DFT results

Crystal; Symmetry; Case; Functional; Density of states at the Fermi level [states/(eV atom)]
TiSi2; Fddd; randomly placed Cl atoms on Si sites, 2.9 per 100 lattice sites, or 4% of the Si sites; r²SCAN on PBEsol geometries; 0.27